Computed values

crystal & space group & theory & result \\
\hline
SrGa2Cl8 & P2/c & DFT (r2SCAN) & r2SCAN gap without the coupling 4.82 eV \\
Ba2B5O9Cl & Pnn2 & r²SCAN shifted to the HSE06 gap & onset of direct absorption at 1 per μm 7.56 eV; theoretical onset above band gap 0.59 eV; onset of direct absorption at 10 per μm 8.27 eV; direct absorption at 589 nm 0.00 per μm; efficiency of an ideal solar cell 0.5 μm thick by direct absorption 0.0 % \\
tetragonal CaCl3Rb & I4/mcm, no. 140 & r²SCAN+rVV10 & mean Bader basin volume (Rb) 29.6 Å³; mean Bader basin volume (Ca) 12.7 Å³; mean Bader basin volume (Cl) 34.9 Å³ \\
Bi2SnSe4 & Cmcm & r²SCAN + SOC & r2SCAN gap with the coupling 0.19 eV \\
orthorhombic O3SiZn & Pbca, no. 61 & DFT (r2SCAN) & hole mass (along a) 3.4 m_e; hole mass (along c) 4.7 m_e; hole mass (along b) 46 m_e \\
orthorhombic As2BaNa & Pnma, no. 62 & r²SCAN+rVV10 & states at the Fermi level 0.23 per eV per atom \\
TaCrGaC & P-3m1 & DFT (r2SCAN) & interband ε2 (3 eV) 18; interband ε2 (5 eV) 12 \\
monoclinic C15H16BrNO4 & P21, no. 4 & r²SCAN+rVV10 & energy above hull 192 meV/atom; cohesive energy 4.90 eV/atom; density 1.66 g/cm³ \\
orthorhombic ordered Ba0.5Sr0.5Si2 & Pnma, no. 62 & r²SCAN shifted to the HSE06 gap & refractive index at long wavelengths 3.46; electronic permittivity 12.0; refractive index at 589 nm 4.39; birefringence at long wavelengths 0.050; birefringence at 589 nm 0.655; onset of direct absorption at 1 per μm 1.39 eV \\
tetragonal CaCu2GeSi & I4mm, no. 107 & DFT (r2SCAN) & electrons per atom (filled shells, Si 3p) 3.5; band centre from the Fermi level (filled shells, Si 3p) -3.17 eV \\
monoclinic AgCrS4Zr & P2/m, no. 10 & DFT (r2SCAN) & theoretical band gap 0.87 eV \\
monoclinic Co3Fe5 & P2/m, no. 10 & DFT (r2SCAN) & plasma frequency 6.60 eV; rms Fermi velocity 7.27 ×10⁵ m/s; resistivity times mean free path 10.0 ×10⁻¹⁶ Ω m²; lowest plasma frequency 6.54 eV; highest plasma frequency 6.67 eV; resistivity times mean free path along best axis 9.63 ×10⁻¹⁶ Ω m² \\